DFT results

Q: What does HSE06 (relaxed in HSE06) give for O interstitial in an amorphous In-Zn mixed oxide (In:Zn = 1:3 by moles of metal) (at a site where it rests at charge 0 as a peroxide ion, with O bonded to Zn at 2.12 Å, In at 2.16 Å, and O bonded to Zn at 1.99 Å, Zn at 2.04 Å, Zn at 2.13 Å) (remark: a learned potential made the glass; not checked against measurements, and a related check on crystals missed; the RPA puts such levels lower in energy; one site in one model)?
A: The (0/-2) thermodynamic transition level below the conduction band edge is 0.67 eV.

Task: estimate the HSE06 on r²SCAN geometries result for a Zn atom (bonded to 4 O; to 3 O without the defect; 2.22 Å from the defect) at an O vacancy (charge +2; the missing O was bonded to 1 In and 2 Zn; nearest metals Zn at 2.2 Å, Zn at 2.3 Å, In at 2.4 Å, Zn at 3.1 Å and In at 3.1 Å) in amorphous 2:1:3 indium-gallium-zinc oxide (remark: such values missed their lab check; a learned potential made the glass; the sign means little, as η is near 1).
Answer: ⁶⁷Zn quadrupole coupling C_Q (eQV_zz/h) -27.8 MHz

Q: What does DFT-r2SCAN give for magnesium at the asymmetric Σ9 (111)/(-1-15)[1-10] tilt boundary in face-centered cubic copper (solute coverage of one atom per 1.00 nm²) (remark: not checked against measurements)?
A: The surface segregation energy from a substitutional site in bulk Cu, solute left at its as-cleaved site (negative if bound) is -0.60 eV.

Q: What does DFT-r2SCAN give for a Ga atom (bonded to 4 O; 3.03 Å from the defect) at interstitial H (charge +1; as a hydroxyl; nearest metals Ga at 2.3 Å, In at 2.5 Å, Ga at 2.5 Å, Zn at 2.6 Å and Ga at 2.7 Å) in amorphous phase of InGaZnO4 (270 K/ps quench) (remark: such values missed their lab check; a learned potential made the glass)?
A: The C_Q(⁷¹Ga) is -25.0 MHz and the quadrupole asymmetry parameter η is 0.30.